Computed values

- Cu2BaF7 [C2/c, monoclinic], T = 300 K: DFT-r2SCAN size of cubic forces relative to harmonic forces in per cent for classical thermal motion 22, 4ph percentage of the scattering rate of heat-carrying modes 8, Wigner coherence term as a percentage of total κ_L 24
- RhBa2O4 [I41/acd, tetragonal], T = 300 K: DFT-r2SCAN size of cubic forces relative to harmonic forces in per cent for classical thermal motion 19, 4ph percentage of the scattering rate of heat-carrying modes 22
- Ba2SrSi6O12N2 [P-3], at 300 K: DFT-r2SCAN size of cubic forces relative to harmonic forces in per cent for classical thermal motion 14, 4ph percentage of the scattering rate of heat-carrying modes 7, Wigner coherence term as a percentage of total κ_L 13
- Co2FeS4 [Fd-3m], at 300 K: DFT-r2SCAN size of cubic forces relative to harmonic forces in per cent for classical thermal motion 19, 4ph percentage of the scattering rate of heat-carrying modes 5, Wigner coherence term as a percentage of total κ_L 2
- GdBO3 [C2/c], at 600 K: DFT-r2SCAN size of cubic forces relative to harmonic forces in per cent for classical thermal motion 17, 4ph percentage of the scattering rate of heat-carrying modes 7, Wigner coherence term as a percentage of total κ_L 15
- A-type Dy2O3, T = 300 K: DFT-r2SCAN size of cubic forces relative to harmonic forces in per cent for classical thermal motion 15, 4ph percentage of the scattering rate of heat-carrying modes 13, Wigner coherence term as a percentage of total κ_L 5
- orthorhombic CoMnSi, T = 600 K: DFT-r2SCAN size of cubic forces relative to harmonic forces in per cent for classical thermal motion 22, 4ph percentage of the scattering rate of heat-carrying modes 8, Wigner coherence term as a percentage of total κ_L 4
- BaP3 [C2/m, monoclinic], T = 300 K: r2SCAN+rVV10 size of cubic forces relative to harmonic forces in per cent for classical thermal motion 18, 4ph percentage of the scattering rate of heat-carrying modes 5, Wigner coherence term as a percentage of total κ_L 2
- Mn15O20Br6 [Fm-3m], at 300 K: r2SCAN+U (remark: These force constants put the top of the spectrum at 667 cm⁻¹, where frozen waves give 708, so the fit is doubtful) size of cubic forces relative to harmonic forces in per cent for classical thermal motion 15, 4ph percentage of the scattering rate of heat-carrying modes 5, Wigner coherence term as a percentage of total κ_L 7
- SnZrCa2O6 [R3, rhombohedral], T = 300 K: DFT-r2SCAN size of cubic forces relative to harmonic forces in per cent for classical thermal motion 15, 4ph percentage of the scattering rate of heat-carrying modes 5, Wigner coherence term as a percentage of total κ_L 6
- orthorhombic CrTmO3, T = 600 K: r2SCAN+U size of cubic forces relative to harmonic forces in per cent for classical thermal motion 19, 4ph percentage of the scattering rate of heat-carrying modes 17, Wigner coherence term as a percentage of total κ_L 13
- Gd2O3 [R-3c, rhombohedral], T = 300 K: DFT-r2SCAN size of cubic forces relative to harmonic forces in per cent for classical thermal motion 15, 4ph percentage of the scattering rate of heat-carrying modes 4, Wigner coherence term as a percentage of total κ_L 3
- hcp Re [P63/mmc], at 300 K: DFT-r2SCAN size of cubic forces relative to harmonic forces in per cent for classical thermal motion 12, 4ph percentage of the scattering rate of heat-carrying modes 18, Wigner coherence term as a percentage of total κ_L 0.00
- Ba3PtS2 [Immm], at 300 K: r2SCAN+rVV10 size of cubic forces relative to harmonic forces in per cent for classical thermal motion 20, 4ph percentage of the scattering rate of heat-carrying modes 9, Wigner coherence term as a percentage of total κ_L 2
- Mo2Ca3O7 [Cc, monoclinic], T = 300 K: r2SCAN+U size of cubic forces relative to harmonic forces in per cent for classical thermal motion 16, 4ph percentage of the scattering rate of heat-carrying modes 5, Wigner coherence term as a percentage of total κ_L 13
- CoGaB2O6 [R-3, rhombohedral], T = 600 K: r2SCAN+U size of cubic forces relative to harmonic forces in per cent for classical thermal motion 17, 4ph percentage of the scattering rate of heat-carrying modes 6, Wigner coherence term as a percentage of total κ_L 4
- BiAgBaSe3 [P21/m, monoclinic], T = 300 K: r2SCAN+rVV10 size of cubic forces relative to harmonic forces in per cent for classical thermal motion 24, 4ph percentage of the scattering rate of heat-carrying modes 10, Wigner coherence term as a percentage of total κ_L 19
- NiZnMg14O16 [P4/mmm, tetragonal], T = 300 K: r2SCAN+U size of cubic forces relative to harmonic forces in per cent for classical thermal motion 13, 4ph percentage of the scattering rate of heat-carrying modes 5
- CaAlO(BO3) [Ccc2], at 600 K: DFT-r2SCAN size of cubic forces relative to harmonic forces in per cent for classical thermal motion 19, 4ph percentage of the scattering rate of heat-carrying modes 24, Wigner coherence term as a percentage of total κ_L 32
- hexagonal delafossite FeAgO2, T = 300 K: r2SCAN+U size of cubic forces relative to harmonic forces in per cent for classical thermal motion 18, 4ph percentage of the scattering rate of heat-carrying modes 16, Wigner coherence term as a percentage of total κ_L 1
- CoBa2Si2O7 [C2/c, monoclinic], T = 300 K: r2SCAN+U size of cubic forces relative to harmonic forces in per cent for classical thermal motion 15, 4ph percentage of the scattering rate of heat-carrying modes 7, Wigner coherence term as a percentage of total κ_L 11
- NbAl3Ca3Si2O14 [P321, trigonal], T = 300 K: DFT-r2SCAN size of cubic forces relative to harmonic forces in per cent for classical thermal motion 14, 4ph percentage of the scattering rate of heat-carrying modes 18, Wigner coherence term as a percentage of total κ_L 44
- CuInF6 [R-3], at 600 K: DFT-r2SCAN size of cubic forces relative to harmonic forces in per cent for classical thermal motion 29, 4ph percentage of the scattering rate of heat-carrying modes 16, Wigner coherence term as a percentage of total κ_L 12
- InYTeO6 [P-31c, trigonal], T = 600 K: DFT-r2SCAN size of cubic forces relative to harmonic forces in per cent for classical thermal motion 19, 4ph percentage of the scattering rate of heat-carrying modes 6, Wigner coherence term as a percentage of total κ_L 9
- SbO5As [C2/c, monoclinic], T = 300 K: DFT-r2SCAN size of cubic forces relative to harmonic forces in per cent for classical thermal motion 15, 4ph percentage of the scattering rate of heat-carrying modes 14, Wigner coherence term as a percentage of total κ_L 3
- Ca2MnTiO6 [P21/c], at 600 K: r2SCAN+U size of cubic forces relative to harmonic forces in per cent for classical thermal motion 19, 4ph percentage of the scattering rate of heat-carrying modes 14, Wigner coherence term as a percentage of total κ_L 31
- VBi4Te7 [P-3m1, trigonal], T = 300 K: r2SCAN+rVV10 size of cubic forces relative to harmonic forces in per cent for classical thermal motion 21, 4ph percentage of the scattering rate of heat-carrying modes 8, Wigner coherence term as a percentage of total κ_L 7
- Sn2Ru3Nb2 [R3m, rhombohedral], T = 300 K: DFT-r2SCAN size of cubic forces relative to harmonic forces in per cent for classical thermal motion 13, 4ph percentage of the scattering rate of heat-carrying modes 3, Wigner coherence term as a percentage of total κ_L 1
- InSiP3 [Pnma, orthorhombic], T = 600 K: DFT-r2SCAN size of cubic forces relative to harmonic forces in per cent for classical thermal motion 22, 4ph percentage of the scattering rate of heat-carrying modes 19, Wigner coherence term as a percentage of total κ_L 10
- Ga3AlP4 [P-43m], at 300 K: DFT-r2SCAN size of cubic forces relative to harmonic forces in per cent for classical thermal motion 15, 4ph percentage of the scattering rate of heat-carrying modes 8, Wigner coherence term as a percentage of total κ_L 0.00
- AlSe [P-6m2, hexagonal], T = 600 K: r2SCAN+rVV10 size of cubic forces relative to harmonic forces in per cent for classical thermal motion 23, 4ph percentage of the scattering rate of heat-carrying modes 21, Wigner coherence term as a percentage of total κ_L 1
- MnPSe4 [C2/m], at 600 K: r2SCAN+rVV10 size of cubic forces relative to harmonic forces in per cent for classical thermal motion 24, 4ph percentage of the scattering rate of heat-carrying modes 8, Wigner coherence term as a percentage of total κ_L 4